Calculated properties

rearranged form of amorphous InGaZnO4 with OH, recoil ejection of Ga(OH) from the surface, 16.61 eV center-of-mass recoil of Ga(OH) along the outward normal, with its Ga atom 2.48 Å below the highest atom and 3 Ga-O bonds to the substrate, cell area 1.16 nm², T = 0 K, one trajectory / r²SCAN molecular dynamics (remark: may be off, as the trajectory didn't conserve energy well; a learned potential made the glass) / kinetic energy of the Ga(OH) along the normal (at 8.73 fs): 15.32 eV / kinetic energy of the Ga(OH) along the normal (at 17.73 fs): 12.93 eV / kinetic energy of the Ga(OH) along the normal (at 28.23 fs): 10.15 eV / kinetic energy of the Ga(OH) along the normal (at 38.73 fs): 7.84 eV / kinetic energy of the Ga(OH) along the normal (at 52.23 fs): 5.76 eV / kinetic energy of the Ga(OH) along the normal (at 65.73 fs): 4.95 eV
rutile SnO2 in P42/mnm, vacancy of Sn, charge -3, spin 1/2, about C1 symmetry, nucleus: Sn with 6 O at 2.04 to 2.08 Å, 3.97 Å from the atom with the most spin / DD-PBE0 on HSE06 geometries (remark: the isotropic part lacks core polarization) / isotropic ¹¹⁹Sn hyperfine coupling a: 21.1 MHz / axial ¹¹⁹Sn hyperfine coupling b (A∥ = a + 2b): -0.31 MHz
the reaction N2H4* → 2 NH2* on Mo(110) precovered with 1.7 (Cp) per nm², 1.75 nm² cell / rev-vdW-DF2 (remark: not checked against measurements) / reaction energy (each species adsorbed separately): -2.78 eV
bare α-Al2O3(0001), ordered monolayer of the sulfonic acid C8H18O3S (R-SO3H → RSO3* + H*, R = octyl, H* on a surface anion), 3.41 molecules per nm², 2 per cell / rev-vdW-DF2 (remark: not checked against measurements) / reaction energy per molecule (from the uncoated surface and the gas, negative if favourable): -3.44 eV / reaction energy per area (from the uncoated surface and the gas, negative if favourable): -11.7 eV/nm²